cesium silver indium chloride double perovskite, neutral indium self-interstitial, periodic cell with 30 atoms by PBE → calculated widest gap near the Fermi level 0.873 eV, calculated gap between filled and empty levels 0.000 eV
gamma-Ge3N4 [Fd-3m] by LDA → calculated widest gap near the Fermi level 2.030 eV, calculated gap between filled and empty levels 2.030 eV